Simulation summary

r²SCAN gives Al$_{3}$As$_{2}$InP$_{2}$ [No. 25] (-0.8% uniaxial strain along [100]) an electron effective mass m* of 0.30 m0.